Calculations on the (0 1 0) surface of GeS$_{2}$ [Fdd2] (20.7 Å thick film) with optB88-vdW yield an electron affinity (EA) of 4.79 eV.

Calculations on a sheet of SnAt2 [P63mc] (2 layers) with rVV10 yield an electron affinity (EA) of 4.21 eV.

Calculations on the (001) surface of wolframite-type FeVO4 [P2/c] (4.8 Å film) with HSE06 (remark: not the ground state) yield an electron affinity (EA) of 5.64 eV.

Calculations on the (1 0 0) surface of SnSi$_{3}$ [Pmmn] (H-passivated thin film, t = 8.1 Å) with PBEsol yield an electron affinity (EA) of 3.53 eV.